DFT results

amorphous Ga2O3, O atom (bonded to 3 Ga; 3.20 Å from the defect) at an O vacancy holding two H (charge +2; as one H on metal and a hydroxyl; the missing O was bonded to 3 Ga; nearest metals Ga at 1.8 Å, Ga at 1.8 Å, Ga at 2.3 Å, Ga at 2.9 Å and Ga at 3.3 Å) by LAK on r2SCAN geometries (remark: such values missed their lab check; a learned potential made the glass) -> ¹⁷O C_Q 4.04 MHz
C (Fd-3m), N–As complex (N_C–As_C), charge +1, spin 1/2, about Cs symmetry, nucleus: N with 2 C at 1.44 Å and 1 As at 1.71 Å, part of the defect, 2.05 Å from the atom with the most spin by HSE06 hybrid DFT -> ¹⁴N Fermi contact hyperfine constant 99.3 MHz, dipolar hyperfine coupling T of ¹⁴N (A∥ = A_iso + 2T) 9.25 MHz, ¹⁴N nuclear quadrupole coupling constant -5.06 MHz, EFG asymmetry (Vxx − Vyy)/Vzz 0.15, atomic spin population (Voronoi partitioning) 0.166 electrons, Ns↑ − Ns↓ in the atom's PAW sphere 0.031 electrons
Rh in place of one Ir atom 0.3 Å below the Al/Ir-terminated IrAl(110) surface by BEEF-vdW on rescaled rev-vdW-DF2 geometries (remark: the same calculation in rev-vdW-DF2 missed its lab check on pure metals) -> substitution energy of Rh for Ir relative to bulk Rh and bulk Ir -0.28 eV, energy of the impurity at this site relative to the same kind of site 4.4 Å deep (negative means more stable here) -0.03 eV
OH-terminated anatase TiO2(001) (4.7 terminal OH nm⁻²), C atom (in C7H20NSi, which has no bond to the surface; bonded to 2 H, N and C; one of 2 alike) of reacted SiMe3(NEt2) (turned into C7H20NSi (with H from the slab, with no bond to the surface)), coverage 0.78 per nm² by r2SCAN ΔSCF on r2SCAN+rVV10 geometries (remark: not checked against measurements; the real surface's full reconstruction is left out; other products may be lower) -> core-level C 1s binding-energy shift (relative to C bonded to 2 H, N and C in gaseous SiMe3(NEt2)) 1.09 eV, initial-state part of the C 1s shift (relative to C bonded to 2 H, N and C in gaseous SiMe3(NEt2)) 2.06 eV, final-state (screening) part of the C 1s shift (relative to C bonded to 2 H, N and C in gaseous SiMe3(NEt2)) -0.97 eV
w-AlN, Pd atom occupying an Al lattice site (Pd_Al), charge -2, spin 1/2, about Cs symmetry, nucleus: N with 3 Al at 1.82 Å and 1 Pd at 2.15 Å, 2.15 Å from the atom with the most spin by r2SCAN on HSE06 geometries -> ¹⁴N nuclear quadrupole coupling constant 1.63 MHz, atomic spin population (Voronoi partitioning) 0.126 electrons
α-In2Se3-type single layer of AlInSe2Te whose five atomic planes run Se, Al, Te, In, Se from the bottom up, relaxed from a polar start, fourfold metal below and sixfold above by r2SCAN+rVV10 (remark: not checked against measurements; another form is lower than the polar one) -> Al–Se separation, Al with coordination 4 2.52 Å, Al–Te separation, Al with coordination 4 2.52 Å, In–Se separation, In with coordination 6 2.66 Å, In–Te separation, In with coordination 6 3.01 Å
H_i defect in amorphous Sn-Zn oxide, cation ratio Sn:Zn = 1:2, mean over sites, Fermi level at the conduction band minimum, against ½H2 by HSE06 hybrid DFT (remark: a learned potential made the glass; not checked against measurements; some of its traps are shallow in r2SCAN, and may ionise in a larger cell) -> defect formation energy E^f[X^q] for q = -1 0.34 eV, defect formation energy for q = -1, with only the hydride counted at q = -1 1.02 eV
(001)-oriented polar orthorhombic ZrO2 (space group Pca2_1) between short-circuited (110)-oriented molybdenum electrodes, 8 cation planes thick, bcc Mo strained to fit the film, abrupt single-domain model, polarization counted from cubic fluorite, with 1/2 O added and 1/2 H added for each outermost cation at its top interface, polarized away from the top interface by RPBE on r2SCAN+rVV10 geometries (remark: not checked against measurements) -> n-type Schottky barrier shift at the top interface with respect to the stoichiometric case -0.16 eV